DFT-PBE run on WMoGeSi3 (Amm2), +3% strain applied along the [100] axis finished: strain energy per atom = 14.59 meV/atom, tension-positive uniaxial stress = 10.91 GPa
GFN1-xTB (tight binding) run on zinc-blende boron monophosphide (F-43m), (001) in-plane biaxial strain of +1.5% finished: strain energy per atom = 5.562 meV/atom, direction-averaged in-plane stress σip (positive for tension) = 4.859 GPa
SevenNet-l3i5 (machine-learned potential) run on Cs2CrCl4 (dicesium chromium tetrachloride) (I4/mmm), (001) in-plane biaxial strain of +2% finished: strain energy per atom = 2.619 meV/atom, direction-averaged in-plane stress σip (positive for tension) = 0.637 GPa
MACE-MPA-0 (machine-learned potential) run on Ag3Zn3CdSn (Pmm2), (100) in-plane biaxial strain of +1.6% finished: strain energy per atom = 2.102 meV/atom, direction-averaged in-plane stress σip (positive for tension) = 1.067 GPa
PBE+D3(BJ) run on TaWMo2Se8 (Cm), +0.75% strain applied along the [001] axis finished: strain energy per atom = 0.568 meV/atom, tension-positive uniaxial stress = 1.271 GPa
BKS (force field) run on SiO2 (C2/c), +1.6% uniaxial strain along [001], other dimensions held (remark: doubtful: it relaxed to a cell whose proportions differ from the given one's by over 8%) finished: strain energy per atom = 0.880 meV/atom, tension-positive uniaxial stress = 1.324 GPa
MACE-MPA-0 (machine-learned potential) run on Pt4GeV (P-6m2), +2.4% biaxial strain in the (0001) plane, other dimensions held finished: strain energy per atom = 24.94 meV/atom, direction-averaged in-plane stress σip (positive for tension) = 10.04 GPa
DFT-PBEsol run on Sc4AlGaN6 (P4/nmm), (100) in-plane biaxial strain of -1.5% finished: strain energy per atom = 7.758 meV/atom, direction-averaged in-plane stress σip (positive for tension) = -7.795 GPa
GFN1-xTB (tight binding) run on SnSi2 (I-4m2), (001) in-plane biaxial strain of -2.25% finished: strain energy per atom = 7.654 meV/atom, direction-averaged in-plane stress σip (positive for tension) = -2.208 GPa
PET-OMat-S (machine-learned potential) run on Mn3FeNi4 (P4/mmm), (001) in-plane biaxial strain of +2% finished: strain energy per atom = 1.417 meV/atom, direction-averaged in-plane stress σip (positive for tension) = 0.838 GPa
DFT (LDA) run on ZrPtS4 (P2/m), -4.5% biaxial strain in the (100) plane finished: strain energy per atom = 40.22 meV/atom, direction-averaged in-plane stress σip (positive for tension) = -7.967 GPa
GFN1-xTB (tight binding) run on InGa5P3As3 (Cm), (001) in-plane biaxial strain of -1.5% finished: strain energy per atom = 3.898 meV/atom, direction-averaged in-plane stress σip (positive for tension) = -1.813 GPa
MACE-MPA-0+D3(BJ) (machine-learned potential) run on ordered Cd0.25Zn0.75O (R3m), (0001) in-plane biaxial strain of -0.75% finished: strain energy per atom = 0.865 meV/atom, direction-averaged in-plane stress σip (positive for tension) = -1.421 GPa
PET-OMat-S (machine-learned potential) run on PdAuBi8 (C222), uniaxial ε_[010] = -2.25%, ε⊥ = 0 finished: strain energy per atom = 3.769 meV/atom, tension-positive uniaxial stress = -1.946 GPa
PET-OMAD-S (machine-learned potential) run on tetragonal barium metatitanate, (001) in-plane biaxial strain of -1.5% finished: strain energy per atom = 5.025 meV/atom, direction-averaged in-plane stress σip (positive for tension) = -4.174 GPa
DFT-PBEsol run on half-Heusler TiNiSi, -0.8% strain applied along the [111] axis finished: strain energy per atom = 0.921 meV/atom, tension-positive uniaxial stress = -2.196 GPa
Stillinger-Weber (force field) run on ordered Cd0.5Zn0.5S (P-4m2), (001) in-plane biaxial strain of +1.5% finished: strain energy per atom = 3.858 meV/atom, direction-averaged in-plane stress σip (positive for tension) = 1.833 GPa
DFT-PBE run on PdAuPb4 (I422), (001) in-plane biaxial strain of -1.2% (remark: doubtful) finished: strain energy per atom = 1.670 meV/atom
PET-OMat-S (machine-learned potential) run on LaPt2GeSi (Pmm2), (100) in-plane biaxial strain of +1.5% finished: strain energy per atom = 4.825 meV/atom, direction-averaged in-plane stress σip (positive for tension) = 2.663 GPa
DFT (LDA) run on Ge2SbScTe5 (P3m1), (0001) in-plane biaxial strain of +2.4% finished: strain energy per atom = 8.874 meV/atom, direction-averaged in-plane stress σip (positive for tension) = 2.068 GPa
PET-MAD-S 1.6 (machine-learned potential) run on Y2AuCuSb4 (P-4m2), (001)-plane biaxial strain: +3%, cell clamped out of plane finished: strain energy per atom = 21.47 meV/atom, direction-averaged in-plane stress σip (positive for tension) = 4.543 GPa
EAM (force field) run on FePtNi6 (P4/mmm), +2.25% shear strain between [100] and [001] finished: strain energy per atom = 2.058 meV/atom, τ_shear = 2.620 GPa
DFT (LDA) run on Tl2TeCl6 (Fm-3m), -1% uniaxial strain along [001] finished: strain energy per atom = 0.216 meV/atom, tension-positive uniaxial stress = -0.231 GPa
PET-OMat-S (machine-learned potential) run on MnFe2Ni9 (Cmmm), +1.5% biaxial strain in the (100) plane finished: strain energy per atom = 5.674 meV/atom, direction-averaged in-plane stress σip (positive for tension) = 5.345 GPa